monoclinic K2TeBr6 (P21/c) was studied in r2SCAN+rVV10, where its energy separation between the two highest valence bands equals 0.00 eV.
FO10Rb2ScSi4 (P2_1/m, monoclinic) was studied in r2SCAN meta-GGA, where its energy separation between the two highest valence bands equals 0.00 eV.
BaZn3Sn4O12 (barium zinc tin oxide) (Im-3, cubic) was studied in r2SCAN meta-GGA, where its energy separation between the two highest valence bands equals 0.00 eV.
Within r2SCAN meta-GGA, Cl2F8KRb (I-4, tetragonal) is found to have an energy separation between the two highest valence bands of 0.39 eV.
K2TbErTe4 (P2/m) was studied in r2SCAN+rVV10, where its energy separation between the two highest valence bands equals 0.00 eV.
C7H14Cl2N4O2Zn (P-1, triclinic) was studied in r2SCAN+rVV10, where its energy separation between the two highest valence bands equals 0.07 eV.
Ag(XeF2)2(PF6) (I4/mcm) was studied in r2SCAN+rVV10, where its energy separation between the two highest valence bands equals 0.00 eV.
Within r2SCAN meta-GGA, BaY2Si3O10 (P21/m) is found to have an energy separation between the two highest valence bands of 0.00 eV.
TlBaVO4 (Pnma) was studied in r2SCAN meta-GGA, where its energy separation between the two highest valence bands equals 0.02 eV.
STeTh (Pnma, orthorhombic) was studied in r2SCAN+rVV10, where its energy separation between the two highest valence bands equals 0.18 eV.
Within r2SCAN meta-GGA, Ba3PbF8 (barium lead fluoride) (I4/mmm, tetragonal) is found to have an energy separation between the two highest valence bands of 1.17 eV.
RbV2SbO8 (Pnma) was studied in r2SCAN meta-GGA, where its energy separation between the two highest valence bands equals 0.00 eV.
Within r2SCAN meta-GGA, Cu2Se4SiSr (I222, orthorhombic) is found to have an energy separation between the two highest valence bands of 1.42 eV.
Within r2SCAN+rVV10, C6H10N4O8S2Zn (P-1, triclinic) is found to have an energy separation between the two highest valence bands of 0.09 eV.
Within r2SCAN meta-GGA, RbNaTiO3 (C2/c) is found to have an energy separation between the two highest valence bands of 0.06 eV.
Y2VO4(AsO4) (I-4m2) was studied in r2SCAN meta-GGA, where its energy separation between the two highest valence bands equals 0.05 eV.
Sr2AcTaN4 (strontium actinium tantalum nitride) (Pmn2_1, orthorhombic) was studied in r2SCAN meta-GGA, where its energy separation between the two highest valence bands equals 0.15 eV.
Within r2SCAN+rVV10, K2CuRhBr6 (potassium copper rhodium bromide) (Fm-3m, cubic) is found to have an energy separation between the two highest valence bands of 0.00 eV.
intermetallic TaPtAl (F-43m, cubic) was studied in r2SCAN meta-GGA, where its energy separation between the two highest valence bands equals 0.00 eV.
Cs2CdBr4 (Pnma) was studied in r2SCAN+rVV10, where its energy separation between the two highest valence bands equals 0.00 eV.
Within r2SCAN+rVV10, LaRbSe4Si (P2_1/m, monoclinic) is found to have an energy separation between the two highest valence bands of 0.16 eV.
Within r2SCAN meta-GGA, Ca3Al2P4 (C2/c) is found to have an energy separation between the two highest valence bands of 0.37 eV.
Rb3YAc2O6 (rubidium yttrium actinium oxide) (C2/m, monoclinic) was studied in r2SCAN meta-GGA, where its energy separation between the two highest valence bands equals 0.00 eV.
Within r2SCAN meta-GGA, hurlbutite (Be2CaO8P2) is found to have an energy separation between the two highest valence bands of 0.00 eV.
HoAsO4 (I41/amd) was studied in r2SCAN meta-GGA, where its energy separation between the two highest valence bands equals 0.02 eV.
Tl4Ce3S8 (R-3m) was studied in r2SCAN+rVV10, where its energy separation between the two highest valence bands equals 0.64 eV.
BrH6N2Tl (C2/c, monoclinic) was studied in r2SCAN+rVV10, where its energy separation between the two highest valence bands equals 0.00 eV.
K2Ni3S4 (Fmmm) was studied in r2SCAN meta-GGA, where its energy separation between the two highest valence bands equals 0.15 eV.
Within r2SCAN meta-GGA, KPtPaS3 (potassium platinum protactinium sulfide) (Cmcm, orthorhombic) is found to have an energy separation between the two highest valence bands of 0.00 eV.
cubic ruthenium ditelluride was studied in r2SCAN meta-GGA, where its energy separation between the two highest valence bands equals 0.00 eV.
KLiInAs2 (potassium lithium indium arsenide) (C2/m, monoclinic) was studied in r2SCAN+rVV10, where its energy separation between the two highest valence bands equals 0.35 eV.
Within r2SCAN+rVV10, C12H17N3O3 (P-1) is found to have an energy separation between the two highest valence bands of 0.00 eV.